inward diffusion of H at the stepped Ir(211) surface (the most weakly bound atom of an adsorbed layer of 15.1 H atoms/nm² (11 per cell), with the others left on the surface, from its most stable site on the surface to that up to 2.15 Å deep, no tunneling) was studied in RPBE + harmonic transition-state theory on rescaled rev-vdW-DF2 geometries and vibrations (remark: not checked against measurements; a lower route may have been missed), where its decadic logarithm of the 200 °C rate coefficient in s⁻¹ equals -0.5, its decadic logarithm of the 300 °C rate coefficient in s⁻¹ equals 1.8 and its decadic logarithm of the 400 °C rate coefficient in s⁻¹ equals 3.5. The band of the symmetric N-H stretch of NH2 bonded to Hf (one mode per cell) at the reacting site before the step N-HfCl2(NH2)* + NH3 → N-HfCl(NH2)2* + HCl (earlier: HfCl4 binds at N-H and loses Cl as HCl, then NH3 replaces the grafted group's Cl with NH2, releasing HCl) on β-Si3N4(0001) with NH2 and NH coverages of 6.0 and 6.0 nm⁻² (1.5 nm² surface cell) was studied in rev-vdW-DF2, where its average bond length for the stretching mode equals 1.026 Å. Si replacing Ta at the (10-12) twin boundary in TaN with the WC structure (A = 0.69 nm² per solute) was studied in RPBE (remark: not checked against measurements), where its segregation energy at the most stable site, relative to a substitutional site in bulk TaN (negative = favorable segregation) equals -1.70 eV. Within harmonic transition-state theory on RPBE//rev-vdW-DF2, the reaction SiFCH3* → SiCH3* + F* on Si-terminated HfSi(210) (axes b < c < a) is found to have a log10(k_f/s⁻¹) at 200 °C of 11.7, a log10(k_f/s⁻¹) at 300 °C of 11.9, a log10(k_f/s⁻¹) at 400 °C of 12.1 and a log10(k_rev/s⁻¹) at 300 °C, per site at unit coverages of 11.3. A Zn atom (bonded to 4 O; 4.00 Å from the defect) at an O vacancy holding one H (charge -1; as H on metal; the missing O was bonded to 2 Ga and 1 Zn; nearest metals Ga at 1.6 Å, Ga at 1.6 Å, Zn at 2.3 Å, Ga at 2.9 Å and Ga at 3.1 Å) in a-Ga-Zn-O (cation ratio Ga:Zn = 5:1) was studied in HSE06 on r²SCAN geometries (remark: such values missed their lab check; a learned potential made the glass; metals trap two of the electrons), where its electric quadrupole interaction constant C_Q(⁶⁷Zn) equals -16.1 MHz. Within B2GP-PLYP-D3(BJ)//ωB97X-D3(BJ), the gas-phase dissociative electron attachment e⁻ + Hf(NiPr2)(OMe)3 → Hf(NiPr2)(OMe)2 + OCH3⁻ (remark: not checked against measurements) is found to have a thermodynamic threshold (T = 0 K) of 3.73 eV. Within PBEsol ΔSCF on r²SCAN geometries, a defect pair of sulfur on a lattice site and magnesium on a lattice site in cubic diamond (C) (charge 0, atom: C with 3 C at 1.47 to 1.55 Å and 1 Mg at 1.80 Å, 1.8 Å from the defect) (remark: such values missed their lab check; one k-point can split like atoms by about 0.3 eV) is found to have a C 1s core-electron binding energy shift (ΔCEBE) relative to the pristine lattice of -2.70 eV. Within DFT-HSE06, Zr-doped wurtzite ZnO with Zr on 2.08% of cation sites and charge-compensating vacancies on 2.08% of cation sites (fully relaxed, single Zn46ZrO48 SQS) (remark: not checked against measurements) is found to have a static k value perpendicular to the c-axis at fixed strain of 8.29 and a static dielectric constant along c at fixed strain of 11.70. Within RPBE//rev-vdW-DF2, SiH4* → SiH3* + H* on the Si-terminated tetragonal MoSi2(112) surface with 1.8 C6H6/nm² preadsorbed (supercell area of 1.65 nm²) (remark: an adsorbed state may be short-lived) is found to have a reverse E_a relative to isolated adsorbed products of 1.15 eV. Within DFT-HSE06, a defect pair of a nitrogen vacancy defect and beryllium substituting for gallium in wurtzite GaN in No. 186 (total magnetization (μB): 0 for q = +2, 1 for q = +1) (remark: one charge is never the lowest (negative U)) is found to have a mass-weighted displacement ΔQ between charge states +2 and +1 of 4.12 amu^½ Å and a max. atomic displacement, +2/+1 of 0.28 Å. Within B3LYP-D4/C-PCM, the third intermediate in the aqueous cleavage of the Ge-Ge bond of Ge(OH)F2-GeH3 (a cluster model of germanium) by HF2⁻ (3 further explicit waters, etchant at 1 mol/L, associative path; at this point: with the bond broken and a new group on the center) is found to have a Ge–Ge_LG distance (LG: leaving group) of 4.815 Å. Within PBEsol ΔSCF on HSE06 geometries, a Zr atom (bonded to 5 O at 2.05 to 2.14 Å; 2.5 Å from the defect's centre; 0.9 Å into the amorphous ZrO2 from the interface) at an O vacancy (charge -1; spin moment 1 μB; 1.9 Å into the amorphous ZrO2 from the interface) in a stack of non-crystalline ZrO2 layer over a non-crystalline Al2O3 underlayer (remark: atoms' shifts narrowly missed their lab check; one small model of the interface; the mean of any spin-split line; includes a move of the unpaired electrons, which photoemission may not show) is found to have a Zr 3d core-electron binding energy shift (ΔCEBE), zeroed at the interior average of the amorphous ZrO2 film without the defect of -1.66 eV. A defect pair of zinc substituting for aluminum and lithium substituting for aluminum in w-AlN (charge state 0, total spin 3/2, point group approx. Cs) was studied in DFT-HSE06, where its integrated spin density summed over all Al sites equals 0.01 electrons, its integrated spin density summed over all Li sites equals 0.11 electrons, its integrated spin density summed over all N sites equals 2.85 electrons and its integrated spin density summed over all Zn sites equals 0.04 electrons. Within r²SCAN on HSE06 geometries, manganese substituting for hafnium in ordered Hf0.5Zr0.5O2 in No. 7 (polar orthorhombic phase, Hf and Zr in alternate (001) planes, charge +1, spin 2, about C1 symmetry, nucleus: O with 1 Mn at 1.87 Å and 2 Zr at 2.07 to 2.22 Å, 1.87 Å from the atom with the most spin) (remark: a state with opposed spins is lower; the ground state is unsure) is found to have an electric quadrupole interaction constant eQV_zz/h of O-17 of -4.54 MHz and a Voronoi atomic spin population ρ of 0.034 electrons. Within r²SCAN on r²SCAN+rVV10 geometries, a Cl atom (bonded to W; Cl-W 2.29 Å) of intact adsorbed WOCl4 on bare (0001) surface of α-Al2O3 (coverage 0.73 × 10¹⁴ cm⁻²) (remark: partly dissociated, with a bond stretched by over 18%; at best metastable, as a reacted form is lower; a bond of the surface opens; less sure, as electrons probably drifted into a level that the hole pulls down) is found to have a q_Bader(Cl) with the core hole (hole charge included) of 0.12 e and a Bader electron gain ΔN of the adsorbate in response to core ionization (overestimates the transferred charge) of 0.34. Within PBE0-D3(BJ) on r²SCAN+rVV10 geometries, one triplet O2 molecule in glassy MgAl2O4 (lowest-energy solute site in one amorphous cell, centred 1.63 Å from the nearest atom of the solute-free host, minimum solute–host separation r(O–Mg) = 2.37 Å) (remark: not checked against measurements; a learned potential made the glass; bonds of the glass change; the search can miss sites where the gas takes an electron or reacts) is found to have a solution energy (relative to the free gas, negative if bound) of 0.97 eV.